| Formula | Symmetry | Theory | Lowest zone-center optical phonon frequency (negative if imaginary) [1/cm] |
|---|---|---|---|
| ordered YBr2I0.5Cl0.5 | Cm | HSE06+D3 | 38.47 |
| Sn3Pb3Si2 | P3m1 | PET-OMat-S (machine-learned potential) | 17.69 |